Calculations on AlBN2 (Pmc21) with HSE06+BSE yield a binding energy Eb of the lowest-energy direct exciton of 0.387 eV, an optical gap (lowest bright exciton) of 5.694 eV and an index of refraction n at a wavelength of 589 nm accounting for electron-hole attraction of 2.202.

With HSE06+BSE, we obtain for K2RbBiF6 (R3) (+1% biaxial strain in the (11-20) plane) a binding energy Eb of the lowest-energy direct exciton of 2.079 eV, an optical gap (lowest bright exciton) of 4.190 eV and an index of refraction n at a wavelength of 589 nm accounting for electron-hole attraction of 1.612.

Calculations on F1 O3 Se1 Y1 (P2_1/m) (+1.5% [100] uniaxial strain) with G0W0+BSE yield a binding energy Eb of the lowest-energy direct exciton of 1.573 eV, an optical gap (lowest bright exciton) of 5.163 eV and an index of refraction n at a wavelength of 589 nm accounting for electron-hole attraction of 1.754.

With G0W0+BSE, we obtain for ordered Na1.5Li0.5BF5 (C2/m) a binding energy Eb of the lowest-energy direct exciton of 2.272 eV, an optical gap (lowest bright exciton) of 9.425 eV and an index of refraction n at a wavelength of 589 nm accounting for electron-hole attraction of 1.304.

Calculations on F8 Hf1 Sn2 (C2/m) with HSE06+BSE yield a binding energy Eb of the lowest-energy direct exciton of 1.190 eV and an index of refraction n at a wavelength of 589 nm accounting for electron-hole attraction of 1.869.

Calculations on O6 Sr1 V2 (C2/m) (biaxially strained by +1.6% in the (010) plane) with HSE06+BSE yield a binding energy Eb of the lowest-energy direct exciton of 1.490 eV, an optical gap (lowest bright exciton) of 2.754 eV and an index of refraction n at a wavelength of 589 nm accounting for electron-hole attraction of 2.288.

With HSE06+BSE, we obtain for H1 Rb1 (P6_3/mmc) a binding energy Eb of the lowest-energy direct exciton of 0.795 eV, an optical gap (lowest bright exciton) of 2.978 eV and an index of refraction n at a wavelength of 589 nm accounting for electron-hole attraction of 2.036.

With G0W0+BSE, we obtain for C1 Li1 N1 O1 (Cmcm) a binding energy Eb of the lowest-energy direct exciton of 3.054 eV, an optical gap (lowest bright exciton) of 7.312 eV and an index of refraction n at a wavelength of 589 nm accounting for electron-hole attraction of 1.641.